ζ-Fe2N-type W2C(111)/tetragonal Ba2OTe(001) interface | r2SCAN+rVV10 with HSE06 band edges (remark: this method failed a lab check: a barrier's change between two metals on one substrate) | n-type Schottky barrier height: 0.297 eV | p-type Schottky barrier height: 2.12 eV
interface of Ge with GaAs, coherently strained to (110)-oriented MgS | HSE06 + spin-orbit coupling (remark: this method failed a lab check: barrier for electrons) | conduction band offset E_c(GaAs) − E_c(Ge): 0.0151 eV [measured: the interface of Ge with GaAs: conduction band offset 0.27 eV (in size)]
InSe(0001) [P-6m2] grown on cubic Rb2SnCl6(111) | r2SCAN+rVV10 with HSE06 band edges | valence band offset E_v(InSe) − E_v(Rb2SnCl6): 2.23 eV | conduction band offset E_c(InSe) − E_c(Rb2SnCl6): -0.439 eV
Pm-3m PdCu3(111) on P63mc BeO(10-10) | r2SCAN+rVV10 (remark: this method failed a lab check: work of separation) | interfacial work of separation: 1.20 J m-2
Pm-3m LuMg(111) on P42/mnm GeO2(101) | r2SCAN+rVV10 (remark: this method failed a lab check: work of separation) | interfacial work of separation: 3.94 J m-2
MoZnAl2 (space group I4/mmm) | r2SCAN meta-GGA | rigidity modulus: 114 GPa | Young's modulus: 274 GPa
pyrochlore Bi2Ir2O7(100)/tetragonal SnO(001) interface | r2SCAN+rVV10 with HSE06 band edges (remark: this method failed a lab check: a barrier's change between two metals on one substrate) | n-type Schottky barrier height: 0.118 eV | p-type Schottky barrier height: 0.124 eV
AlOCl bilayer | r2SCAN+rVV10 (remark: this method failed a lab check: normal stiffness) | normal stiffness per unit area: 47.6 GPa/nm
hexagonal TaS2(0001)/cubic CrN(100) interface | r2SCAN+rVV10 with HSE06 band edges (remark: this method failed a lab check: a barrier's change between two metals on one substrate) | n-type Schottky barrier height: 0.799 eV | p-type Schottky barrier height: 0.820 eV
face-centered cubic Au(111)/orthorhombic Ca2SnO4(010) interface | r2SCAN+rVV10 with HSE06 band edges (remark: this method failed a lab check: a barrier's change between two metals on one substrate) | n-type Schottky barrier height: 1.43 eV | p-type Schottky barrier height: 3.04 eV
2D heterostructure MoTe2/HfSeS | r2SCAN+rVV10 | areal binding energy: 15.4 meV Å⁻² | interface spacing: 3.59 Å | potential step due to the interface dipole: -0.114 eV
I4/m Ti4O5(101) on I-42d CuBS2(101) | r2SCAN+rVV10 (remark: this method failed a lab check: work of separation) | interfacial work of separation: 2.32 J m-2
TaN/InGaAs2(110) | r2SCAN with HSE06 band edges (remark: this method failed a lab check: a barrier's change between two contacts on one III–V crystal; this method failed a lab check: a barrier's change between two nitrides or other such compounds on Si or Ge) | n-type Schottky barrier height: 0.0935 eV | p-type Schottky barrier height: 0.425 eV
tetragonal SrS2(001) grown on monoclinic Ga2O3(100) | r2SCAN+rVV10 with HSE06 band edges | valence band offset E_v(SrS2) − E_v(Ga2O3): 1.01 eV | conduction band offset E_c(SrS2) − E_c(Ga2O3): -0.778 eV
rhombohedral GeSb2Te4(0001) covered by trigonal Ge2Sb2Te5(0001) | r2SCAN+rVV10 | interfacial work of separation: 0.342 J m-2 | shortest nearest-neighbour distance across the interface: 3.89 Å | interface dipole potential step ΔV: -0.00888 eV
NaCl-type HoN(100) covered by trigonal Sm2O2S(0001) | r2SCAN+rVV10 | interfacial work of separation: 1.48 J m-2 | shortest nearest-neighbour distance across the interface: 2.17 Å | interface dipole potential step ΔV: 0.267 eV